Simulation summary

Task: estimate the HSE result for C on O's site next to interstitial F in monoclinic HfO2 (P21/c) (charge 0, spin 1/2, on the O site with 3 Hf at a mean 2.08 Å, about C1 symmetry, nucleus: Hf with 7 O at 2.04 to 2.22 Å, 3.29 Å from the atom with the most spin) (remark: a lower, rearranged state exists; the isotropic part lacks core polarization).
Answer: principal ¹⁷⁷Hf hyperfine value (smallest in size) 29.9 MHz, principal ¹⁷⁷Hf hyperfine value (middle in size) 30.1 MHz and principal ¹⁷⁷Hf hyperfine value (largest in size) 35.6 MHz